crystal & symmetry & method & mean atomic volume [Å3/atom] \\
\hline
Cr2BiTe4 & P2/m, #10 & r2SCAN meta-GGA & 30.0 \\